[r2SCAN+rVV10] TaCl5 adsorbed on hydroxylated monoclinic ZrO2(-111), with 4.5 bridging OH per nm², coverage 0.75 per nm², intact (remark: a bond of the surface opens): shortest Cl-Zr bond length between adsorbate and surface = 2.80 Å, shortest Ta-O bond length between adsorbate and surface = 1.83 Å, minimum H-bond length, surface O-H···Cl (H···acceptor distance) = 2.16 Å, largest adsorption-induced change in Ta-Cl bond length = 0.213 Å